DFT results

Task: estimate the SCAN result for orthorhombic Ba3HfZr2O9 (Amm2, orthorhombic) (lattice fixed to that of Ba3HfTi2O9).
Answer: conduction-band effective mass 0.49 m0

Task: estimate the MS2 result for 2H-plumbous iodide (P-3m1, trigonal) (biaxial ε_∥ = -3.6%, (0001) plane).
Answer: conduction-band effective mass 0.33 m0

Q: What does DFT-PBE give for monoclinic AlB4P5 (Cm, monoclinic) (remark: doubtful)?
A: The conduction-band effective mass is 0.31 m0.

Q: What does DFT-PBE give for orthorhombic ordered Mg0.5Zn0.5F2 (Cmmm, orthorhombic)?
A: The conduction-band effective mass is 0.51 m0.

Task: estimate the AM05 result for rhombohedral LiYPCl (R3m, rhombohedral) (biaxial ε_∥ = +0.75%, (0001) plane).
Answer: conduction-band effective mass 0.79 m0

Task: estimate the DFT-PBE result for hexagonal cesium magnesium triiodide (P6_3/mmc, hexagonal) (lattice fixed to that of CsMnI3).
Answer: conduction-band effective mass 0.59 m0

Q: What does DFT-PBE give for monoclinic SnPbGe3SiN8 (Pm, monoclinic)?
A: The conduction-band effective mass is 0.22 m0.

Q: What does DFT-PBEsol give for monoclinic potassium hexachlorotellurate(IV)?
A: The conduction-band effective mass is 1.06 m0.

Q: What does revPBE give for tetragonal B2Te5 (I4/m, tetragonal)?
A: The conduction-band effective mass is 0.32 m0.

Q: What does DFT-r2SCAN give for rhombohedral Mg3InGaO6 (R3m, rhombohedral)?
A: The conduction-band effective mass is 0.32 m0.

Task: estimate the optB88-vdW result for trigonal ordered SnS1.5Se0.5 (P3m1, trigonal) (biaxial ε_∥ = +1%, (0001) plane).
Answer: conduction-band effective mass 0.36 m0

Task: estimate the DFT-r2SCAN result for rhombohedral AgSbSSe (R3m, rhombohedral) (remark: doubtful).
Answer: conduction-band effective mass 0.61 m0

Q: What does DFT-PBEsol give for orthorhombic CdAgPO4 (Cmcm, orthorhombic)?
A: The conduction-band effective mass is 0.35 m0.

Task: estimate the rVV10 result for tetragonal GeSn2ZnO4 (P4/nmm, tetragonal).
Answer: conduction-band effective mass 0.46 m0

Q: What does DFT-PBE give for tetragonal KSrBr3 (P4/mbm, tetragonal) (lattice fixed to that of KSrCl3)?
A: The conduction-band effective mass is 0.38 m0.

Q: What does DFT-PBEsol give for orthorhombic YScAlN3 (Imm2, orthorhombic) (remark: doubtful)?
A: The conduction-band effective mass is 0.28 m0.